With r²SCAN+rVV10, we obtain for a surface N atom (bonded to H and Si, and to C of the adsorbate; 0.3 Å below the adsorbate-free surface's top heavy atom) beside reacted W(CO)6 (inserted into a surface Si-N bond) on amorphous Si3N4 (NH2: 4.3 nm⁻², NH: 4.3 nm⁻²) (coverage 0.86 per nm²) (remark: one small patch, and a learned potential made the glass; the surface is metastable, as it has a lower form; other products may be lower) a bonded N–H distance of 1.01 Å, a bonded N–Si distance of 1.79 Å and a substrate–adsorbate bond distance d(N–C) of 1.33 Å.
Calculations on the reaction Zr(NMe2)4* → Zr vacancy + Zr(NMe2)4(g) at a top Zr atom (originally bonded to already come out onto the surface, 6.4 Å from its site, and has 6 F) on fluorinated (-111) facet of m-ZrO2 carrying 18.0 F per square nanometre (in a rebuilt form of the surface, 1.33 nm² cell) with HSE06-D3(BJ)//r²SCAN+rVV10 (remark: not checked against measurements; a state may be metastable; includes a rearrangement of the surface; the surface has many rebuilt forms, and lower ones may exist; the surface is metastable, as it has a lower form) yield an E_des of the etch product of 3.39 eV.
With rev-vdW-DF2, we obtain for the reaction cyclo[CCHCHCHCH]* → cyclo[CCCHCHCH]* + H* on Al-terminated γ-TiAl(110) (remark: this method missed its lab check) an activation barrier relative to the adsorbed reactant of 0.11 eV.
With r²SCAN+rVV10, we obtain for (Sc, F) co-doped rutile TiO2 with 1 Sc replacing Ti and 1 F replacing O in 16 formula units (lowest arrangement found, stress-free, space group Cm) (remark: not checked against measurements) an ECoN(Sc) of 6, a largest deviation of Sc from its ideal lattice site of 0.08 Å, a largest deviation of O from its ideal lattice site of 0.14 Å and a largest deviation of F from its ideal lattice site of 0.08 Å.